Relaxed structures from a DFT study of B substituting for Si at the coincidence interface of tetragonal MoSi2(110) with Ti(0001)

They can include metastable forms and reference structures, such as a clean host or a free molecule. Learned potentials proposed many of the starting structures, and made any amorphous part.

A slab (BMo24Si47Ti36, net moment 10 μB), relaxed in r2SCAN with the first 21 atoms held:
108
Lattice="9.0347 0 0 4.4959 7.8367 0 0 0 33.43" pbc="T T F"
Ti 10.516 4.363 13.016
Ti 2.945 1.771 13.257
Ti 9.066 1.794 13.306
Ti 4.446 4.381 13.315
Ti 7.566 4.384 13.306
Ti 8.995 6.923 13.257
Ti 12.007 6.926 13.315
Ti 5.987 1.74 13.469
Ti 5.987 6.973 13.479
Si 1.507 1.672 15.484
Si 3.769 3 15.485
Si 8.193 3.018 15.507
Si 3.794 5.703 15.51
Si 8.194 5.725 15.484
Si 10.472 7.026 15.485
Mo 10.506 4.357 15.568
Mo 3.746 0.442 15.699
Mo 8.253 0.444 15.681
Mo 5.991 4.351 15.681
Si 5.982 1.737 15.907
Si 6.004 6.983 15.912
Ti 3.003 0.01 6.521
Ti 6.015 0.016 6.545
Ti 4.508 2.626 6.545
Ti 7.515 2.623 6.518
Ti 6 5.239 6.55
Ti 12.035 5.24 6.514
Ti 9.03 0.014 6.55
Ti 10.523 2.614 6.555
Ti 9.005 5.245 6.556
Ti 3.015 1.724 8.688
Ti 6.024 1.761 8.712
Ti 8.975 1.751 8.698
Ti 7.484 4.326 8.694
Ti 4.489 4.363 8.693
Ti 10.54 4.377 8.663
Ti 6.003 6.981 8.716
Ti 8.99 7.007 8.693
Ti 12.012 6.97 8.688
Ti 1.488 2.593 10.977
Ti 8.984 5.247 10.977
Ti 3.026 5.259 11.002
Ti 6.027 0.051 11.085
Ti 4.541 2.612 11.085
Ti 7.48 2.606 11.106
Ti 6.004 5.294 11.097
Ti 4.538 7.821 11.097
Ti 7.441 7.816 11.078
Si 9.394 3.711 17.789
Si 11.621 5.001 17.789
Si 4.844 1.078 17.946
Si 9.387 1.098 17.862
Mo 2.608 2.401 17.868
Mo 7.149 2.411 17.925
Si 4.857 3.707 17.861
Si 7.122 5.006 17.862
Mo 4.834 6.303 17.923
Mo 9.376 6.314 17.865
Si 7.141 7.64 17.947
Si 11.63 7.617 17.859
Si 1.492 1.758 20.13
Si 3.72 3.047 20.138
Si 8.253 3.05 20.15
Mo 10.509 4.356 20.136
Si 3.725 5.659 20.142
Si 8.263 5.662 20.123
Si 10.495 6.956 20.116
Mo 3.745 0.436 20.167
Mo 8.261 0.436 20.154
Si 6.011 1.752 20.166
Mo 5.987 4.356 20.154
Si 5.968 6.96 20.159
Si 4.856 1.076 22.443
Si 9.376 1.096 22.404
Mo 2.608 2.398 22.414
Mo 7.125 2.398 22.413
Si 4.872 3.708 22.429
Si 9.401 3.698 22.394
Si 7.102 4.998 22.387
Si 11.63 4.999 22.399
Mo 4.855 6.316 22.413
Mo 9.376 6.307 22.394
Si 7.124 7.63 22.408
Si 11.631 7.625 22.402
Si 8.362 5.578 24.561
Si 5.875 7.072 24.602
Mo 3.732 0.418 24.655
Mo 8.241 0.44 24.653
Si 1.503 1.758 24.745
Si 5.985 1.766 24.694
Si 3.728 3.011 24.706
Si 8.244 3.026 24.695
Mo 10.525 4.348 24.653
Mo 6.015 4.378 24.676
Si 3.745 5.66 24.71
Si 10.494 6.962 24.696
B 7.156 6.385 25.969
Mo 7.11 2.366 26.815
Mo 4.931 6.315 26.834
Mo 9.305 6.301 26.822
Mo 2.591 2.404 26.894
Si 4.871 3.684 26.922
Si 9.376 3.7 26.937
Si 11.599 4.97 26.92
Si 4.844 1.08 26.952
Si 9.303 1.103 26.983
Si 11.645 7.64 26.959
Si 7.05 4.819 27.256

A slab (BMo24Si47Ti36, net moment 10 μB), relaxed in r2SCAN with the first 21 atoms held:
108
Lattice="9.0347 0 0 4.4959 7.8367 0 0 0 33.43" pbc="T T F"
Ti 10.516 4.363 13.016
Ti 2.945 1.771 13.257
Ti 9.066 1.794 13.306
Ti 4.446 4.381 13.315
Ti 7.566 4.384 13.306
Ti 8.995 6.923 13.257
Ti 12.007 6.926 13.315
Ti 5.987 1.74 13.469
Ti 5.987 6.973 13.479
Si 1.507 1.672 15.484
Si 3.769 3 15.485
Si 8.193 3.018 15.507
Si 3.794 5.703 15.51
Si 8.194 5.725 15.484
Si 10.472 7.026 15.485
Mo 10.506 4.357 15.568
Mo 3.746 0.442 15.699
Mo 8.253 0.444 15.681
Mo 5.991 4.351 15.681
Si 5.982 1.737 15.907
Si 6.004 6.983 15.912
Ti 3.007 0.017 6.516
Ti 6.02 0.021 6.548
Ti 4.509 2.63 6.549
Ti 7.517 2.63 6.512
Ti 12.034 5.249 6.507
Ti 9.033 0.019 6.554
Ti 10.53 2.62 6.558
Ti 6.003 5.245 6.552
Ti 9.004 5.247 6.56
Ti 3.017 1.724 8.69
Ti 6.031 1.768 8.711
Ti 8.974 1.762 8.696
Ti 7.483 4.327 8.696
Ti 4.484 4.373 8.689
Ti 10.548 4.385 8.663
Ti 6.013 6.99 8.716
Ti 8.99 7.014 8.691
Ti 12.016 6.971 8.69
Ti 10.524 2.598 10.976
Ti 3.029 5.263 11.004
Ti 8.985 5.25 10.976
Ti 6.027 0.054 11.085
Ti 4.543 2.618 11.084
Ti 7.482 2.608 11.107
Ti 6.003 5.297 11.096
Ti 4.54 7.826 11.095
Ti 7.443 7.818 11.079
Si 9.393 3.712 17.793
Si 11.62 5.002 17.796
Si 4.846 1.079 17.948
Si 9.387 1.1 17.865
Mo 2.608 2.401 17.859
Mo 7.15 2.413 17.922
Si 4.858 3.708 17.863
Si 7.124 5.007 17.865
Mo 4.833 6.304 17.919
Mo 9.375 6.316 17.859
Si 7.14 7.64 17.948
Si 11.629 7.617 17.863
Mo 8.26 0.439 20.147
Si 1.487 1.761 20.132
Si 3.719 3.051 20.128
Mo 5.99 4.358 20.147
Mo 10.506 4.356 20.13
Si 3.725 5.662 20.148
Si 8.263 5.661 20.132
Si 10.492 6.955 20.128
Mo 3.744 0.44 20.159
Si 6.016 1.756 20.17
Si 8.258 3.054 20.161
Si 5.97 6.962 20.159
Si 4.866 1.089 22.414
Si 9.379 1.094 22.405
Mo 2.609 2.395 22.394
Mo 7.137 2.404 22.421
Si 4.872 3.709 22.402
Si 7.116 5.001 22.405
Si 11.62 5.001 22.384
Mo 4.853 6.314 22.401
Mo 9.371 6.318 22.394
Si 7.115 7.624 22.412
Si 11.637 7.628 22.402
Si 9.366 3.696 22.458
Mo 3.735 0.433 24.641
Mo 8.258 0.464 24.642
Mo 6.012 4.341 24.642
Mo 10.535 4.372 24.616
Si 1.44 1.796 24.666
Si 6.039 1.768 24.663
B 8.064 2.941 24.741
Si 3.718 3.032 24.672
Si 8.271 5.602 24.666
Si 3.737 5.668 24.675
Si 5.966 6.958 24.67
Si 10.477 6.962 24.672
Si 9.305 3.659 26.657
Mo 2.58 2.405 26.828
Mo 7.127 2.398 26.79
Mo 4.852 6.313 26.826
Mo 9.367 6.286 26.828
Si 4.823 1.063 26.888
Si 9.361 1.059 26.893
Si 4.886 3.719 26.899
Si 7.077 5.002 26.893
Si 11.592 4.984 26.905
Si 7.131 7.633 26.886
Si 11.653 7.633 26.899

A slab (BMo24Si47Ti36, net moment 10 μB), relaxed in r2SCAN with the first 21 atoms held:
108
Lattice="9.0347 0 0 4.4959 7.8367 0 0 0 33.43" pbc="T T F"
Ti 10.516 4.363 13.016
Ti 2.945 1.771 13.257
Ti 9.066 1.794 13.306
Ti 4.446 4.381 13.315
Ti 7.566 4.384 13.306
Ti 8.995 6.923 13.257
Ti 12.007 6.926 13.315
Ti 5.987 1.74 13.469
Ti 5.987 6.973 13.479
Si 1.507 1.672 15.484
Si 3.769 3 15.485
Si 8.193 3.018 15.507
Si 3.794 5.703 15.51
Si 8.194 5.725 15.484
Si 10.472 7.026 15.485
Mo 10.506 4.357 15.568
Mo 3.746 0.442 15.699
Mo 8.253 0.444 15.681
Mo 5.991 4.351 15.681
Si 5.982 1.737 15.907
Si 6.004 6.983 15.912
Ti 3 0.008 6.516
Ti 4.504 2.62 6.548
Ti 7.512 2.621 6.512
Ti 12.031 5.239 6.507
Ti 6.015 0.012 6.552
Ti 9.027 0.01 6.553
Ti 10.524 2.611 6.563
Ti 6.001 5.235 6.556
Ti 9.001 5.239 6.559
Ti 3.016 1.715 8.693
Ti 6.027 1.764 8.713
Ti 8.967 1.751 8.698
Ti 7.485 4.317 8.698
Ti 4.479 4.363 8.69
Ti 10.544 4.381 8.664
Ti 6.007 6.985 8.717
Ti 8.982 7.006 8.692
Ti 12.014 6.961 8.691
Ti 10.52 2.594 10.976
Ti 8.984 5.247 10.977
Ti 3.028 5.258 11.004
Ti 6.026 0.05 11.084
Ti 4.541 2.614 11.085
Ti 7.48 2.604 11.108
Ti 6.002 5.293 11.096
Ti 4.538 7.822 11.097
Ti 7.441 7.815 11.08
Si 9.394 3.713 17.791
Si 11.621 5.003 17.792
Si 4.844 1.078 17.946
Si 9.387 1.099 17.863
Mo 2.608 2.402 17.864
Mo 7.149 2.413 17.922
Si 4.858 3.709 17.862
Si 7.123 5.008 17.863
Mo 4.833 6.304 17.922
Mo 9.376 6.316 17.864
Si 7.14 7.64 17.948
Si 11.629 7.617 17.862
Si 1.489 1.759 20.129
Si 3.719 3.052 20.129
Si 8.256 3.054 20.15
Mo 10.509 4.359 20.136
Si 8.262 5.665 20.129
Si 10.492 6.956 20.129
Mo 3.742 0.44 20.165
Mo 8.26 0.439 20.15
Si 6.014 1.755 20.159
Mo 5.99 4.359 20.15
Si 3.727 5.663 20.154
Si 5.967 6.961 20.163
Si 4.867 1.091 22.412
Si 9.381 1.088 22.406
Mo 2.607 2.4 22.406
Mo 7.13 2.401 22.404
Si 4.868 3.711 22.403
Si 9.393 3.712 22.402
Si 7.11 5.007 22.406
Si 11.625 5.005 22.407
Mo 4.854 6.316 22.415
Mo 9.374 6.315 22.406
Si 7.113 7.624 22.417
Si 11.637 7.624 22.403
Mo 8.253 0.437 24.646
Mo 5.985 4.353 24.646
Mo 3.742 0.439 24.65
Si 1.493 1.746 24.685
Si 6.014 1.755 24.671
Si 3.718 3.046 24.683
Si 8.242 3.046 24.684
Mo 10.509 4.359 24.668
Si 3.749 5.676 24.707
Si 8.252 5.674 24.684
Si 5.974 6.965 24.716
Si 10.487 6.958 24.683
B 3.187 0.117 26.81
Mo 2.613 2.329 26.837
Mo 7.128 2.4 26.827
Mo 9.315 6.356 26.836
Si 4.931 1.127 26.935
Si 9.341 1.086 26.912
Si 4.891 3.727 26.924
Si 9.405 3.719 26.94
Si 7.089 4.974 26.912
Si 11.635 5.011 26.932
Mo 4.872 6.327 26.864
Si 11.661 7.636 26.924
